Simulation summary

Mg2SiS4 (P-3m1) / MACE-MPA-0 (machine-learned potential) / volume 20.4 Å³ per atom
Nb8Tl (I4/mmm) / PET-OMAD-S (machine-learned potential) / shear modulus (Hill average) 29.17 GPa / Young's modulus (Hill average) 82.00 GPa / elastic constant C11 167.1 GPa / elastic constant C12 138.5 GPa / elastic constant C13 122.4 GPa / elastic constant C33 206.0 GPa